First-principles data

crystal & symmetry & theory & theoretical least direct gap [eV] \\
\hline
Sr2Cu3O4Cl2 & I4/mmm, #139 & HSE & 3.62 \\
(HClO)2(Cl2) & P21/c & r2SCAN+D4 & 2.92 \\
Ca2HgSn & Fm-3m & GGA-PBE & 0.16 \\
MgIn2F4 & I4/mmm, #139 & HSE & 3.43 \\